HSE06 on r²SCAN+rVV10 geometries gives non-polar orthorhombic (Pbcn) HfO2 with Gd on 6.25% of the cation sites and compensating vacancies on 1.56% of the O sites (clamped to the polar phase's (111) plane at +2% biaxial strain, in its own lowest orientation, one quasi-random Hf30Gd2O63 cell) (remark: not checked against measurements) a relative energy with respect to the ferroelectric Pca2_1 film of 21.6 meV per formula unit.
PBEsol on HSE06 geometries gives Co substituting for Si in 3C-carborundum (3C polytype, charge state 0, S = 1/2, approximately Cs symmetry) (remark: another electronic state than HSE06's) a total spin population on the C atoms of 0.29 electrons, a total spin population on the Co atoms of 0.48 electrons and a total spin population on the Si atoms of 0.23 electrons.
HSE06 on r²SCAN geometries predicts that an In atom (bonded to 5 O; 3.75 Å from the defect) at interstitial H (charge -1; as H on metal; nearest metals Zn at 1.7 Å, In at 1.9 Å, Zn at 2.6 Å, In at 3.2 Å and In at 3.3 Å) in amorphous oxide with a metal composition of In:Ga:Zn = 5:1:3 (remark: such values missed their lab check, which had only other elements; a learned potential made the glass; usually not the lowest form at this charge; includes a lasting rearrangement of the glass) has a ¹¹⁵In quadrupolar coupling constant C_Q of -392 MHz.
optB88-vdW//rev-vdW-DF2 predicts that HCO(ads) on Ir(211) with an initial EtCp coverage of 1.6 per nm² (A = 1.82 nm²) (remark: the same calculation in rev-vdW-DF2 missed its lab check on clean surfaces) has a ΔEf (vs. CH4(g), H2O(g), H2(g)) of 0.58 eV.
DFT-PBEsol gives the band of the antisymmetric C-H stretch of CH3 bonded to Si (the lower in wavenumber of 2 such; 5 modes per cell) at the reacting site after the step SiMe3(NMe2) → SiMe3* + NMe2* on bare hexagonal La2O3(0001) (1.2 nm² cell) (remark: the product may have lower forms) an average length of the stretching bonds of 1.107 angstrom.
r²SCAN+rVV10 predicts that the etch step (*Ge)(*GeH)2GeBr + HBr(g) → (*GeH)2GeBr2 + *GeH (HBr breaking the Ge-Ge back bond) on slab of Ge(110) whose top-layer atoms are each capped with one H (in-plane cell area of 1.36 nm²) has a transition-state shift in the cell's outward dipole moment, referenced to the surface before the step of -0.02 e Å, a TS Hirshfeld charge (reacting Br atom) of 0.12 e, a TS Hirshfeld charge (reacting H atom) of 0.05 e and an outward dipole moment of the cell with the products adsorbed, relative to the unreacted surface of -0.20 e Å.
LAK on r²SCAN geometries gives an In atom (bonded to 6 O; 2.76 Å from the defect) at an O vacancy holding two H (charge +2; as one H on metal and a hydroxyl; the missing O was bonded to 2 In and 1 Zn; nearest metals Zn at 1.8 Å, In at 2.2 Å, In at 2.5 Å, In at 3.4 Å and In at 3.4 Å) in amorphous In-Zn oxide (In:Zn = 5:1) (remark: such values missed their lab check, which had only other elements; a learned potential made the glass) a ¹¹⁵In quadrupolar coupling constant C_Q of -121 MHz.
DFT-PBEsol gives the band of the O-H stretch of weakly hydrogen-bonded OH bonded to Si (one mode per cell) at the reacting site after the step O-H* + O-Ru(EtCp)* → (O)2Ru* + EtCpH (earlier: Ru(EtCp)(dmpd) binds at O-H and loses dmpd as Hdmpd; dmpd = 2,4-dimethylpentadienyl) on amorphous SiO2 with a surface OH density of 4.1 nm⁻² (simulation cell of 1.5 nm²) (remark: one small patch, and a learned potential made the glass; the product may have lower forms) an average length of the stretching bonds of 0.976 angstrom.
transition-state theory on PBEsol with r²SCAN+rVV10's prefactor gives a single F adatom on Mo(211) (remark: the same calculation in r2SCAN+rVV10 missed its lab check on barriers) a rate constant k_hop(25 °C) per path, easiest direction of 1.6e+06 s⁻¹, a rate constant k_hop(100 °C) per path, easiest direction of 3.5e+07 s⁻¹, a rate constant k_hop(250 °C) per path, easiest direction of 1.2e+09 s⁻¹ and a rate constant k_hop(400 °C) per path, easiest direction of 8.1e+09 s⁻¹.
DFT-r2SCAN predicts that Sc diffusion via vacancies in NbSi2 (niobium disilicide) in P6_222 (Nb-substitutional, in a pair with V_Nb, rich limits at Δμi = 0 or zero vacancy formation energy, whichever is reached first, without other compounds) (remark: this method missed its lab check; an upper bound; diffusion in real samples may be far faster) has a diffusion activation energy at the equilibrium vacancy concentration under Nb-rich conditions of 8.58 eV and a diffusion activation energy at the equilibrium vacancy concentration under Si-rich conditions of 6.98 eV.
HSE06 on r²SCAN geometries gives an O atom (bonded to 2 In and 2 Zn; 2.81 Å from the defect) at an O vacancy with one H 3.9 Å away (charge -1; as H on metal; the missing O was bonded to 1 In and 3 Zn; the metals nearest to the vacant site are In at 1.7 Å, Zn at 1.8 Å, In at 2.4 Å, In at 2.5 Å and Zn at 3.2 Å) in amorphous In-Zn oxide (In:Zn = 1:2) (remark: such values missed their lab check; a learned potential made the glass; it may ionize in a larger cell; metals trap two of the electrons, and in HSE06 such forms are almost never as stable as charge +1; includes a lasting rearrangement of the glass) a C_Q (e²qQ/h) of ¹⁷O of 3.55 MHz.
LDA on r²SCAN+rVV10 geometries gives a Pca2_1 Hf0.5Zr0.5O2(001) ferroelectric capacitor with Si-terminated CoSi2(001) electrodes under short-circuit boundary conditions (8 cation planes thick, ordered alloy, fluorite-type CoSi2 strained to fit the film, abrupt single-domain model, polarization counted from cubic fluorite, with 1 O added for each outermost cation at its top interface, polarized away from the top interface) (remark: not checked against measurements; the electrode is strained by up to 5.1%; includes any change in the interface's reconstruction) an uncorrected reaction energy for adding oxygen to the stoichiometric interface from O2 at 0 K of -4.64 eV per O added.